Ca2Ni3O8 [C2/m] was studied in r2SCAN+U, where its atomic volume equals 11.1 Å³/atom.
Ru2TiSi [Fm-3m] was studied in DFT-r2SCAN, where its atomic volume equals 13.2 Å³/atom.
Within DFT-r2SCAN, a H$_{\mathrm{i}}$ center in double perovskite Sr$_2$AlTaO$_6$ [Fm-3m] is found to have a ΔV$_{rel}$(H_i) of 6.3 Å3 and a change in the cell's net magnetic moment due to a single hydrogen interstitial of 1 Bohr magnetons.
Y$_2$PI$_2$ [R-3m] was studied in rev-vdW-DF2, where its calculated density equals 5.09 g/cm³, its decomposition energy (negative if stable) equals -98 meV/atom and its DOS at E$_F$ equals 0.29 per eV per atom.